When Ba8Ru7O24 (space group P-3m1) is calculated with r2SCAN, the net magnetic moment μ is 0.00 μB per atom.
When Ca4(CN2)N2 (space group Pnma) is calculated with HSE06, the net magnetic moment μ is 0.00 μB per atom.
When Sb9Te (space group P-3m1) is calculated with r2SCAN+D4, the net magnetic moment μ is 0.00 μB per atom.
We ran r2SCAN+rVV10 on MgMo6Cl14 (space group R-3) and found that its net magnetic moment μ is 0.00 μB per atom.
We ran r2SCAN on Li4WO5 (space group I4) and found that its net magnetic moment μ is 0.00 μB per atom.
When Zr2O3Te (space group Pcca) is calculated with r2SCAN+rVV10, the net magnetic moment μ is 0.00 μB per atom.
When Ta3GaGe5 (space group C2) is calculated with r2SCAN, the net magnetic moment μ is 0.00 μB per atom.
We ran r2SCAN on NaAgMgSiO4 (space group Pc) and found that its net magnetic moment μ is 0.00 μB per atom.
We ran r2SCAN+rVV10 on Sn3Se (space group Pmm2) and found that its net magnetic moment μ is 0.00 μB per atom.
When Sr2PbSnTe4 (space group R-3m) is calculated with r2SCAN+rVV10, the net magnetic moment μ is 0.00 μB per atom.
When NaGdI4 (space group P2/m) is calculated with r2SCAN, the net magnetic moment μ is 0.00 μB per atom.
When BiGaSe3 (space group Ama2) is calculated with r2SCAN+rVV10, the net magnetic moment μ is 0.00 μB per atom.